Simulation summary

Q: What does r2SCAN give for In4AlP4Sb (space group Imm2) (at 2 GPa)?
A: The length of lattice vector a is 4.164 Å, the b lattice parameter is 4.164 Å, the cell length c is 29.39 Å, the mass per unit volume is 4.770 g cm⁻³, the mean NN distance is 2.518 Å and the smallest first-neighbour distance of antimony is 2.734 Å.

Task: estimate the PBEsol result for Fe$_{2}$Co$_{3}$Ga (space group C2/m).
Answer: length of lattice vector a 8.357 Å, b lattice parameter 3.880 Å, cell length c 4.849 Å, mass per unit volume 8.898 g cm⁻³, mean NN distance 2.411 Å and conventional-cell β 121.8 degrees

Task: estimate the r2SCAN result for ordered Zn$_{0.4}$Cd$_{0.6}$Se$_{0.1}$S$_{0.1}$Te$_{0.8}$ (space group P1) (+1% (001) biaxial strain).
Answer: length of lattice vector a 7.729 Å, b lattice parameter 8.945 Å, cell length c 9.830 Å, mass per unit volume 5.537 g cm⁻³, mean NN distance 2.615 Å and smallest first-neighbour distance of sulfur 2.358 Å

Q: What does HSE06 give for InAl3As3P (space group Amm2)?
A: The length of lattice vector a is 4.048 Å, the b lattice parameter is 8.102 Å, the cell length c is 11.46 Å, the mass per unit volume is 3.991 g cm⁻³, the mean NN distance is 2.458 Å and the smallest first-neighbour distance of indium is 2.565 Å.